{"compound": "ScInSi2O7", "space_group": "Imma, orthorhombic", "system": "-2% equibiaxial strain in (001)", "method": "r2SCAN", "remark": "doubtful", "hole mass (harmonic mean over directions) [m_e]": 1.140}
{"compound": "CaLiP", "space_group": "P63/mmc", "method": "r2SCAN", "hole mass (harmonic mean over directions) [m_e]": 0.301}
{"compound": "Al3N2P", "space_group": "Cmc2_1, orthorhombic", "system": "constrained to the Ga3N2P lattice", "method": "SCAN+rVV10", "remark": "doubtful", "hole mass (harmonic mean over directions) [m_e]": 2.224}
{"compound": "KNaPH", "space_group": "P3m1, trigonal", "system": "uniaxial strain ε = +1.5% along [11-20]", "method": "BEEF-vdW", "hole mass (harmonic mean over directions) [m_e]": 1.176, "energy relative to the unstrained cell [meV/atom]": 0.529, "uniaxial stress, positive in tension [GPa]": 0.514}
{"compound": "Ba2LaTaO6", "space_group": "R-3, rhombohedral", "system": "-0.5% equibiaxial strain in (11-20)", "method": "PBEsol", "remark": "doubtful: the cells may differ in a second way, such as a distortion that only some of them made, so their differences needn't come from the stated change", "hole mass (harmonic mean over directions) [m_e]": 1.469, "energy relative to the unstrained cell [meV/atom]": 0.084, "mean in-plane stress, positive in tension [GPa]": -0.702}
{"compound": "NaAgI6", "space_group": "P-1, triclinic", "system": "+1.5% equibiaxial strain in (001)", "method": "GLLB-SC", "remark": "doubtful", "hole mass (harmonic mean over directions) [m_e]": 0.467}
{"compound": "CdSc2O4", "space_group": "Fd-3m, cubic", "system": "pressurized to 4 GPa", "method": "optB88-vdW", "remark": "doubtful", "hole mass (harmonic mean over directions) [m_e]": 0.902}
{"compound": "Sr3Al3Ge2TaO14", "space_group": "P321", "method": "SCAN", "remark": "doubtful", "hole mass (harmonic mean over directions) [m_e]": 2.993}
{"compound": "CsKTeSe", "space_group": "P3m1, trigonal", "system": "uniaxial strain ε = -1.2% along [11-20]", "method": "SCAN", "hole mass (harmonic mean over directions) [m_e]": 1.876}
{"compound": "CB4Cl6O", "space_group": "R3m, rhombohedral", "method": "TASK", "remark": "doubtful", "hole mass (harmonic mean over directions) [m_e]": 5.403}
{"compound": "Cs2H2SSe", "space_group": "P-1, triclinic", "method": "PBEsol", "remark": "doubtful", "hole mass (harmonic mean over directions) [m_e]": 1.005}
{"compound": "Cs2NaLi2Br5", "space_group": "P1, triclinic", "system": "atomic ordering with P1 symmetry", "method": "TASK", "hole mass (harmonic mean over directions) [m_e]": 1.948}